Computed values

* Sc4Ta2O11 [P-1]: SevenNet-l3i5 (machine-learned potential) atomic volume 11.4 Å^3/atom